## a-Al2O3 functionalized with OH at 7.2 groups/nm², surface Al atom (bonded to 5 O, and to O of the adsorbate; 1.8 Å below the adsorbate-free surface's top heavy atom) beside intact adsorbed Hf(OMe)4, surface concentration Γ = 0.90 nm⁻²
PBEsol ΔSCF on r2SCAN+rVV10 geometries results
remark: its lab check passed, but had no case like this; one small patch, and a learned potential made the glass; the surface is metastable, as it has a lower form; partly dissociated, with a bond stretched by over 18%; a bond of the surface opens
aluminum 2p3/2 core-electron binding energy shift (ΔCEBE) from the same level in the substrate: 0.49 eV

## NiAl(110) (clean surface), surface Al atom (bonded to 6 Ni and 3 Al, and to O and C of the adsorbate; 0.1 Å above the adsorbate-free surface's top heavy atom; one of 2 alike) beside intact adsorbed Mo(CO)6, surface concentration Γ = 1.08 nm⁻²
RPBE ΔSCF on r2SCAN+rVV10 geometries results
remark: its lab check passed, but had no case like this; at best metastable, as a reacted form is lower
aluminum 2p3/2 core-electron binding energy shift (ΔCEBE) from the same level in the substrate: 0.55 eV

## AlN(10-10), with one F on each top Al and one H on each top N, surface Al atom (bonded to F and 3 N; 1.6 Å below the surface's top heavy atom; one of 6 alike)
r2SCAN ΔSCF on r2SCAN+rVV10 geometries results
remark: its lab check passed, but had no case like this
aluminum 2p3/2 core-electron binding energy shift (ΔCEBE) from the same level in the substrate: 0.28 eV
initial-state Al 2p3/2 chemical shift referenced to the substrate signal: -0.22 eV
relaxation contribution to the Al 2p3/2 chemical shift with respect to the substrate peak: 0.50 eV

## bare RuAl(110), surface Al atom (bonded to 6 Ru and 3 Al, and to Ru of the adsorbate; 0.1 Å above the adsorbate-free surface's top heavy atom) beside intact adsorbed Ru(EtCp)2, coverage 1.00 per nm²
RPBE ΔSCF on r2SCAN+rVV10 geometries results
remark: its lab check passed, but had no case like this; partly dissociated, with a bond stretched by over 18%; at best metastable, as a reacted form is lower
aluminum 2p3/2 core-electron binding energy shift (ΔCEBE) from the same level in the substrate: 0.27 eV

## pristine copper (111) substrate, Al atom (bonded to 3 C, and to 3 Cu of the surface) of intact adsorbed AlEt3, surface concentration Γ = 1.14 nm⁻²
r2SCAN ΔSCF on r2SCAN+rVV10 geometries results
remark: not checked against measurements
core-level Al 2p3/2 binding-energy shift (relative to Al bonded to 3 C in gaseous AlEt3, after adding the adsorbate-free surface's work function): -1.81 eV
initial-state part of the Al 2p3/2 shift (relative to Al bonded to 3 C in gaseous AlEt3, after adding the adsorbate-free surface's work function): 0.95 eV
final-state (screening) part of the Al 2p3/2 shift (relative to Al bonded to 3 C in gaseous AlEt3, after adding the adsorbate-free surface's work function): -2.76 eV

## bare Si(100) p(2×2) surface with tilted dimers, Al atom (bonded to 2 C and Cl, and to Si of the surface) of intact adsorbed AlMe2Cl, surface concentration Γ = 0.85 nm⁻²
HSE06 ΔSCF on r2SCAN+rVV10 geometries results
remark: not checked against measurements; partly dissociated, with a bond stretched by over 18%; at best metastable, as a reacted form is lower
Al 2p3/2 binding energy shift relative to Al bonded to 2 C and Cl in gas-phase AlMe2Cl: -2.50 eV

## (101) surface of α-cristobalite SiO2 with a single-silanol density of 4.9 nm⁻², Al atom (in AlCl3HHfO2; bonded to 2 O, and to 2 O of the surface) of the adsorbed product of the step Al-O-H* + HfCl4 → Al-O-HfCl3* + HCl (earlier: AlMe3 monomer binds at O-H and loses Me as CH4, then H2O replaces the grafted group's Me with OH, releasing CH4 (twice)), surface concentration Γ = 0.61 nm⁻²
HSE06 ΔSCF on r2SCAN+rVV10 geometries results
remark: not checked against measurements; the product may have lower forms
Al 2p3/2 CLS (ref. Al bonded to 3 C in TMAl gas): 0.92 eV

## pristine molybdenum (110) substrate, Al atom (in C4H10AlO; bonded to O and C, and to 2 Mo of the surface) of reacted AlMe2(OiPr) (split into C4H10AlO (on Mo) and CH3 (on Mo)), surface concentration Γ = 0.89 nm⁻²
PBEsol ΔSCF on r2SCAN+rVV10 geometries results
remark: not checked against measurements; other products may be lower
core-level Al 2p3/2 binding-energy shift (relative to Al bonded to O and 2 C in gaseous AlMe2(OiPr), after adding the adsorbate-free surface's work function): -2.03 eV